Calculated properties

When NaLuO2 in R-3m (temperature: 300) is calculated with HSE, the lattice thermal conductivity in its best direction at 300 K by the Boltzmann equation in HSE06 is 12.71 W/(m K), the mean lattice thermal conductivity with one isotope of each element at 300 K by the Boltzmann equation in HSE06 is 9.92 W/(m K), the share of the heat-carrying phonons' scattering that is by four-phonon collisions at 300 K by the Boltzmann equation in HSE06 is 8.8 %, the free path beyond which half of the heat is carried at 300 K by the Boltzmann equation in HSE06 is 32.3 nm, the lattice thermal conductivity along a at 300 K by the Boltzmann equation in HSE06 is 12.71 W/(m K) and the lattice thermal conductivity along b at 300 K by the Boltzmann equation in HSE06 is 12.71 W/(m K).
When FeAs4 in C2221 is calculated with HSE, the theoretical band gap is 1.49 eV.